Computed values

## SrCaZnSi3 (Fmmm)
r²SCAN results
electronic DOS at the Fermi energy: 0.37 per eV per atom

## TaNb2Mo5 (I4/mmm)
r²SCAN results
mean atoms-in-molecules (AIM) charge on Ta: 0.57 e
mean atoms-in-molecules (AIM) charge on Nb: 0.60 e
mean atoms-in-molecules (AIM) charge on Mo: -0.35 e

## C12H11NO3 (P-1)
r2SCAN+rVV10 results
hole effective mass at 3° from the b axis: 3.5 m0
m* of holes at 7° from the normal to (001): 29 m0

## Ba3Ho2Cu2PtO10 (C2/m)
r²SCAN results
remark: 4f levels left out; 4f moments left out
pressure derivative of the band gap: 2.0 meV/GPa
calculated dE_g/d ln V: -0.23 eV
calculated derivative of the smallest direct gap with respect to ln V: -0.08 eV
slope of ln(magnetic moment) vs. ln(volume): 0.06
bulk modulus of elasticity: 117 GPa

## K4La3InO8 (R-3m)
r2SCAN + SOC results
energy separation of the spin-split valence bands: 0.00 meV
k-linear spin-splitting coefficient of the valence band: 0.00 eV Å
conduction band spin-splitting energy: 0.00 meV
spin-splitting strength α in the conduction band: 0.00 eV Å

## NiPdGa (Cm)
r²SCAN results
product of resistivity and electron mean free path along the least favourable axis: 24.5 ×10⁻¹⁶ Ω m²

## BaCu4S4 (I4/m)
r²SCAN results
L* (CIELAB colour): 41
redness (a*): -8
color parameter b*: -10
CIELAB chroma C*: 13

## C9H9N3O6RbS2V (P-1)
r2SCAN+rVV10 results
stiffness coefficient c45: 2.4 GPa
stiffness coefficient c46: -2.1 GPa
stiffness coefficient c56: 0.6 GPa

## YbRu3B2 (P6/mmm), 99Ru Mössbauer spectrum
r²SCAN results
δ(Ru) relative to metallic Ru: -0.16 mm/s
signed quadrupole coupling constant (QCC) of Ru: 0.53 mm/s
principal EFG component Vzz at the Ru site: 6.79 ×10²¹ V/m²
Ru quadrupolar asymmetry parameter ηQ: 0.93

## Hf3CuZn3 (Imm2)
r²SCAN results
local magnetic moment on Cu: 0.03 Bohr magnetons

## VSi2O6 (C2/c)
r2SCAN+U results
vanadium 3d occupation number per atom: 2.9
occupied V 3d band centre relative to the VBM: -3.80 eV
silicon 3p occupation number per atom: 0.9
occupied Si 3p band centre relative to the VBM: -5.94 eV
oxygen 2p occupation number per atom: 5.1
occupied O 2p band centre relative to the VBM: -4.17 eV

## Ba3Sr4Ca5 (P-1)
r²SCAN results
remark: metallic, and in good metals electrons carry most of the heat
B/G ratio: 2.08
longitudinal wave speed cL: 2.74 km/s
shear sound velocity: 1.48 km/s
average speed of sound: 1.66 km/s
ΘD: 131 K
amorphous limit of the lattice thermal conductivity: 0.22 W/(m·K)